crystal & space group & system & theory & remark & D(E) averaged from about 0.2 eV below to about 0.2 eV above E_F [states/eV per atom] \\
\hline
BaInO₆Te & No. 149 & (112̄0) surface, 10.9 Å film & PBEsol & - & 1.161 \\
W3Cr & Fm-3m & (110) surface, 4.4 Å film & PBEsol & doubtful & 1.011 \\